First-principles data

Formula; Symmetry; Case; Theory; Remark; Result
As2OS2; P4/nmm, tetragonal; -; HSE06+D3; -; volume 15.9 Å³ per atom
RbMoSbO6; Ima2; -; DD-RSH-CAM with spin-orbit coupling; -; calculated excess of the least direct gap over the band gap by DD-RSH-CAM 0.02 eV
Sc5Ga2O2; Imma, orthorhombic; -; r²SCAN with the coupling to phonons; -; Sommerfeld coefficient γ in r2SCAN, with any correction for spin-orbit coupling 14.32 mJ/(mol K²)
calcite lutetium borate; R-3c, rhombohedral; -; r²SCAN; -; energy of formation -3.31 eV per atom
Pb3Sb8; R-3m, rhombohedral; -; LDA; -; volume 29.9 Å³ per atom
KAgZrTe3; P21/m, monoclinic; -; AMSET without the carriers' screening of phonons (r²SCAN's bands fitted to HSE06's, with spin-orbit coupling); -; "share of polar phonons in the pure crystal's scattering of electrons at 600 K 98 %; ratio of the best axis's peak power factor with electrons at 600 K by AMSET to the worst axis's at that doping 54.0; peak power factor with electrons at 600 K by AMSET along the best axis 11.0 μW/(cm K²); conductivity with 10¹⁹ electrons per cm³ at 600 K by AMSET 20 S/cm; mobility with 10¹⁹ electrons per cm³ at 600 K by AMSET 13 cm²/(V s)"
Gd3AlS6; Cmc21, orthorhombic; -; derived from displacements and Berry phases for the dielectric response (r²SCAN); -; mean frequency of the polar vibrations 174 cm⁻¹
pyrite-type zinc diselenide; -; (511) surface; r²SCAN+rVV10; may be polar; surface energy 0.52 J/m²